Calculated properties

a-Si3N4 with 4.3 F/nm² and 4.3 NH/nm², reaction Ru(tmm)(CO)3 → RuC7H6O3* (in which the surface's Si-N bond parts; Ru(tmm)(CO)3 = tricarbonyl(trimethylenemethane)ruthenium), 1.16 nm² cell, gas at 10 Pa; transition-state theory on ωB97M-V//r2SCAN+rVV10 (remark: r2SCAN+rVV10 missed its lab check on sticking probabilities; its edge-sharing tetrahedra may be unusually reactive; one patch of a glass that a learned potential made; the product can fall back, so it assumes a further step that takes 1 s; the slab has a lower form; with estimated vibrations); log10 of the net rate per site in s⁻¹ at 150 °C, ignoring competing reactions: -19.3; log10 of the net rate per site in s⁻¹ at 250 °C, ignoring competing reactions: -15.8; log10 of the net rate per site in s⁻¹ at 350 °C, ignoring competing reactions: -14.0; log10 of the net rate per site in s⁻¹ at 450 °C, ignoring competing reactions: -13.8
amorphous SiO2 with 4.1 OH per nm², reaction [C2H3O2]* + RuCp2 → C5H5* + [C2H3O2]Ru(C5H5) (RuCp2 = bis(cyclopentadienyl)ruthenium) at a full inhibitor layer of acetic acid (bound by AcOH + OH* → C2H3O2* + H2O; 3.4 per nm²), less one molecule per cell,, 1.45 nm² cell, gas at 10 Pa; transition-state theory on ωB97M-V//r2SCAN+rVV10 (remark: not checked against measurements; from a constrained structure, not a true saddle; one patch of a glass that a learned potential made; the slab has a lower form; with estimated vibrations); log10 of the net rate per site in s⁻¹ at 150 °C, ignoring competing reactions: -31.9; log10 of the net rate per site in s⁻¹ at 250 °C, ignoring competing reactions: -25.9; log10 of the net rate per site in s⁻¹ at 350 °C, ignoring competing reactions: -21.9